DFT results

Compound  Space group  System  Theory  Result  expt.
NbW₃  No. 123  neutral Nb on the W site (next to 8 W), Nb-rich environment, 32 atoms per supercell  DFT (r2SCAN)  defect formation energy -0.1 eV  -
beta-tin Si (110)  No. 141  film 8.5 angstroms in thickness  DFT-LDA  work function 4.8 eV  Si (Fd-3m): work function 4.7 eV (single crystal, (110) face, clean reconstructed surface)
La₂ScAlO₆  No. 148  -  DFT (PBEsol)  density 6.247 g/cm³; mean distance to the nearest neighbour 2.022 Å; lattice constant a 5.546 Å; lattice constant c 13.34 Å; mean distance from La to its 6 nearest neighbours 2.561 Å  -
RhAl3  Pm-3m  -  DFT (PBE)  density of states within about 0.4 eV of the Fermi level 0.305 states/eV per atom  -